Calculated properties

LiBa2AgP2 in P-6m2 was studied in r²SCAN + spin-orbit coupling, where its energy separation of the spin-split valence bands equals 0.00 meV, its spin splitting of the conduction band equals 7 meV and its CB spin-splitting coefficient α equals 0.14 eV Å.

tetragonal TiF4 in I4/mmm was studied in r²SCAN + spin-orbit coupling, where its energy separation of the spin-split valence bands equals 0.00 meV, its valence-band spin-splitting coefficient α equals 0.00 eV Å, its spin splitting of the conduction band equals 0.00 meV and its CB spin-splitting coefficient α equals 0.00 eV Å.